First-principles data

[rMS-RPBEl] ordered Ca₂IrIn₀.₅Ga₀.₅N (space group I4/mmm, tetragonal) (remark: doubtful: the cell and its end members may not have kept one structure): enthalpy of mixing ΔH_mix from the P4/mmm end members Ca₂IrInN and Ca₂IrGaN = 2.536 meV per atom